Calculated properties

amorphous HfO2 with 6.7 OH/nm², reaction [C2H5O]* + Ru(EtCp)2 → EtCp* + [C2H5O]Ru(EtCp) (Ru(EtCp)2 = bis(ethylcyclopentadienyl)ruthenium) at a full inhibitor layer of ethanol (bound by EtOH + OH* → C2H5O* + H2O; 5.9 per nm²), less one molecule per cell,, 1.19 nm² cell, gas at 10 Pa / transition-state theory on ωB97M-V//r²SCAN+rVV10 (remark: not checked against measurements; from a constrained structure, not a true saddle; one patch of a glass that a learned potential made; with estimated vibrations) / log10 of the surface reaction rate constant relative to the adsorbed state, k in s⁻¹, T = 250 °C: -43.3
amorphous Al2O3 with 7.2 OH/nm², reaction [C4H12NSi]* + Mo(PhEt)2 → [C4H12NSi]Mo(PhEt)* + PhEt (Mo(PhEt)2 = bis(ethylbenzene)molybdenum) at a full inhibitor layer of bis(dimethylamino)dimethylsilane (bound by SiMe2(NMe2)2 + H* → SiC4H12N* + C2H7N; 1.8 per nm²), less one molecule per cell,, 1.11 nm² cell, gas at 10 Pa / transition-state theory on HSE06-D3(BJ)//r²SCAN+rVV10 (remark: not checked against measurements; crowded by its periodic images; from a constrained structure, not a true saddle; one patch of a glass that a learned potential made; the slab has a lower form; with estimated vibrations) / log10 of the surface reaction rate constant relative to the adsorbed state, k in s⁻¹, T = 250 °C: -19.5
clean Cu(110) surface, reaction Hf(NMe2)4 → Hf(NMe2)3* + NMe2* (Hf(NMe2)4 = tetrakis(dimethylamido)hafnium) at a full inhibitor layer of butanethiol (bound by BuSH → C4H9S* + ½ H2; 5.6 per nm²), 1.08 nm² cell, gas at 10 Pa / transition-state theory on rev-vdW-DF2//r²SCAN+rVV10 (remark: not checked against measurements; a surface atom is drawn up, over an unknown barrier; from a constrained structure, not a true saddle; the inhibitors move aside, over an unknown barrier; with estimated vibrations) / log10 of the surface reaction rate constant relative to the adsorbed state, k in s⁻¹, T = 250 °C: -31.6
dried amorphous SiO2 surface exposing strained Si sites (free OH density 1.4 nm⁻²), reaction PH2(tBu) → PH2* + tBu* (opening one of the surface's Si-O bonds; PH2(tBu) = (tert-butyl)phosphine), 1.45 nm² cell, gas at 10 Pa / transition-state theory on rev-vdW-DF2//r²SCAN+rVV10 (remark: this method missed its lab check on sticking probabilities; one patch of a glass that a learned potential made; the slab has a lower form; with estimated vibrations) / log10 of the surface reaction rate constant relative to the adsorbed state, k in s⁻¹, T = 250 °C: -5.1